Simulation summary

| compound | method | average surface energy of the equilibrium crystal shape from slabs relaxed only with a machine-learning potential [J/m^2] | surface area contribution of the main facet family to the equilibrium morphology (slabs optimised with an ML potential alone) [%] | Wulff shape flatness (slabs relaxed with an MLIP only) | equilibrium crystal shape (ECS) elongation from MLIP-only slab relaxations | sphericity of the equilibrium crystal shape (MLIP-only slab relaxation) |
|---|---|---|---|---|---|---|
| kyawthuite (BiSbO4) | PET-OMat, on slabs that it relaxed and DFT didn't | 0.66 | 48 | 1.01 | 1.12 | 0.86 |